r2SCAN+rVV10 run on a-SiO2 (normal density, bond-switching model), reaction Si-O + HBr → Si-Br + H-O of one molecule with one Si-O bond, TS structure for a 1.6 Å scissile bond chosen as representative, where the attacked silicon has 4 O ligands and the leaving oxygen binds 2 Si at 147° to the bond (remark: the glass is a bond-switching model; the highest of 3 saddles; the attacked bond doesn't fully break; a higher saddle may lie on the way) finished: Bader charge on Si at the site of attack = 3.26 e, Bader effective charge of the departing O atom = -1.55 e, QTAIM charge of the molecule's Br atom = -0.74 e, net atomic charge of the transferred H from Bader analysis = 0.68 e
r2SCAN+rVV10 run on amorphous SiC:H with a hydrogen content of 42 at.% (simulation cell Si40C44H60), reaction Si-C + CH3OH → Si-OCH3 + H-C of one molecule with one Si-C bond, at one 1.89 Å bond picked for a low product, with the attacked Si bonded to 4 C, and the leaving C to 1 H and 3 Si at angles of 84°, 113° and 116° to the bond, with the molecule beside it, before it reacts (remark: the glass is a bond-switching model) finished: Bader charge on Si at the site of attack = 2.78 e, Bader effective charge of the departing C atom = -2.03 e, QTAIM charge of the molecule's O atom = -1.18 e, net atomic charge of the transferred H from Bader analysis = 0.60 e
r2SCAN+rVV10 run on amorphous HfSiO4, reaction Si-O + H2S → Si-SH + H-O of one molecule with one Si-O bond, at one 1.62 Å bond picked as typical, with the attacked Si bonded to 4 O, and the leaving O to 2 Si at an angle of 138° to the bond, before the molecule comes (remark: a learned potential made the glass) finished: Bader charge on Si at the site of attack = 3.26 e, Bader effective charge of the departing O atom = -1.63 e